Calculated properties

- amorphous InGaZnO4 of low density (5.53 g/cm³), In atom (bonded to 5 O; 4.00 Å from the defect) at an O vacancy holding one H (charge +1; as H on metal; the missing O was bonded to 1 Ga and 2 Zn; nearest metals Zn at 2.1 Å, Ga at 2.2 Å, Zn at 2.5 Å, Zn at 3.3 Å and Ga at 3.8 Å): HSE06 on r2SCAN geometries (remark: such values missed their lab check, which had only other elements; a learned potential made the glass; includes a lasting rearrangement of the glass) quadrupole coupling constant C_Q of ¹¹⁵In -268 MHz